Simulation summary

Within r2SCAN, cobalt ruthenium aluminum carbide (Co<sub>2</sub>RuAlC) in P4/mmm is found to have a net spin moment of 0.0 Bohr magnetons per atom.